First-principles data

r2SCAN+rVV10 predicts that cubic GaSb(110) covered by TiO2(110) (P42/mnm) has a work of separation per unit area of 0.292 J m-2, a shortest nearest-neighbour distance across the interface of 1.89 angstrom and an interfacial dipole energy of 1.06 eV. r2SCAN+rVV10 predicts that tetragonal FePt(100) covered by bcc Li(110), coincidence cell 4 has a work of separation per unit area of 3.22 J m-2, a shortest nearest-neighbour distance across the interface of 2.49 angstrom and a work function of Li minus that of FePt of -1.55 eV. r2SCAN+rVV10 gives Ni(111) on Ga2O3(11−20) (corundum structure) (remark: this method failed a lab check: a work of adhesion's change between two substrates) an interface separation energy of 1.55 J m-2, an effective work of adhesion min(W_sep, 2γ_metal) of 1.55 J m-2 and an angle of contact of 112 degrees. r2SCAN+rVV10 predicts that F-43m InP(100) on Pm-3m SrTiO3(100) has a work of separation per unit area of 0.788 J m-2, a shortest nearest-neighbour distance across the interface of 2.25 angstrom and an interfacial dipole energy of 0.863 eV. r2SCAN+rVV10 gives cubic PbS(100) covered by tetragonal ZrO2(001) a work of separation per unit area of 0.664 J m-2, a shortest nearest-neighbour distance across the interface of 2.40 angstrom and an interfacial dipole energy of 0.264 eV. r2SCAN+rVV10 predicts that fcc Au(100) covered by cubic HfC(100) has a work of separation per unit area of 2.30 J m-2, a shortest nearest-neighbour distance across the interface of 2.17 angstrom and a work function of HfC minus that of Au of -0.988 eV. r2SCAN+rVV10 predicts that tetragonal Ca2ZnN2(001) covered by fcc Ag(111) (remark: this method failed a lab check: work of separation) has a work of separation per unit area of 0.886 J m-2. r2SCAN+rVV10 gives Fm-3m Mg2Sn(111) on Fm-3m TbN(100) a work of separation per unit area of 0.913 J m-2, a shortest nearest-neighbour distance across the interface of 2.12 angstrom and an interfacial dipole energy of 0.708 eV. r2SCAN+rVV10 predicts that hexagonal LaZn5(10-10) covered by tetragonal Hf2Si(101) has a work of separation per unit area of 3.00 J m-2, a shortest nearest-neighbour distance across the interface of 2.42 angstrom and a work function of Hf2Si minus that of LaZn5 of -0.642 eV. r2SCAN+rVV10 predicts that P63/mmc Zr(10-11) on Pm-3m HoRh(110) has a work of separation per unit area of 3.07 J m-2, a shortest nearest-neighbour distance across the interface of 2.54 angstrom and a work function of Zr minus that of HoRh of -0.0134 eV. r2SCAN+rVV10 gives hexagonal MoTe2(0001) covered by cubic BeS(111)B a work of separation per unit area of 0.447 J m-2, a shortest nearest-neighbour distance across the interface of 2.52 angstrom and an interfacial dipole energy of 0.874 eV. r2SCAN+rVV10 predicts that P4/mmm TiAlN2(001) [rock salt (100)] on P21/c As2Se3(010), fit 2 (remark: this method failed a lab check: work of separation) has a work of separation per unit area of 1.30 J m-2. r2SCAN+rVV10 gives monoclinic Ag2SiS3(001) covered by monoclinic TaON(11-1), coincidence cell 2 a work of separation per unit area of 0.522 J m-2, a shortest nearest-neighbour distance across the interface of 2.22 angstrom and an interfacial dipole energy of -0.116 eV. r2SCAN+rVV10 gives antifluorite Mg2Si(111) covered by bcc K(110) (remark: this method failed a lab check: work of separation) a work of separation per unit area of 0.342 J m-2. r2SCAN+rVV10 gives orthorhombic FeAl3Si2(110) covered by tetragonal Sn(110), coincidence cell 2 a work of separation per unit area of 1.71 J m-2, a shortest nearest-neighbour distance across the interface of 2.57 angstrom and a work function of Sn minus that of FeAl3Si2 of 0.117 eV. r2SCAN+rVV10 gives monoclinic ZrO2(110) covered by fcc Al(100), coincidence cell 2 (remark: this method failed a lab check: work of separation) a work of separation per unit area of 1.24 J m-2. r2SCAN+rVV10 predicts that monoclinic Ga2O3(100) covered by tetragonal SrHBr(001) has a work of separation per unit area of 0.297 J m-2, a shortest nearest-neighbour distance across the interface of 2.98 angstrom and an interfacial dipole energy of -0.282 eV. r2SCAN+rVV10 predicts that cubic GaAs(100) covered by cubic RbI(100), coincidence cell 2 has a work of separation per unit area of 0.261 J m-2, a shortest nearest-neighbour distance across the interface of 2.87 angstrom and an interfacial dipole energy of -0.921 eV. r2SCAN+rVV10 gives cubic LaPt2(100) covered by C49 ZrSi2(010) a work of separation per unit area of 3.33 J m-2, a shortest nearest-neighbour distance across the interface of 2.38 angstrom and a work function of ZrSi2 minus that of LaPt2 of 1.44 eV. r2SCAN+rVV10 gives cubic BaSnO3(100) covered by tetragonal Sr4P2O(001) a work of separation per unit area of 1.97 J m-2, a shortest nearest-neighbour distance across the interface of 2.53 angstrom and an interfacial dipole energy of -0.296 eV. r2SCAN+rVV10 predicts that pyrochlore La2Zr2O7(110) covered by rhombohedral TiNb3O6(10-11) has a work of separation per unit area of 1.13 J m-2, a shortest nearest-neighbour distance across the interface of 1.87 angstrom and an interfacial dipole energy of 0.884 eV. r2SCAN+rVV10 gives rhombohedral InSe(0001) covered by hexagonal TaSi2(0001) (remark: this method failed a lab check: work of separation) a work of separation per unit area of 0.616 J m-2. r2SCAN+rVV10 predicts that cubic Si(110) covered by GaSe(0001) (P63/mmc), coincidence cell 4 has a work of separation per unit area of 0.208 J m-2, a shortest nearest-neighbour distance across the interface of 3.36 angstrom and an interfacial dipole energy of -0.286 eV. r2SCAN+rVV10 gives tetragonal CuGaS2(110) covered by monoclinic As2Te3(001) a work of separation per unit area of 0.263 J m-2, a shortest nearest-neighbour distance across the interface of 2.44 angstrom and an interfacial dipole energy of -0.566 eV.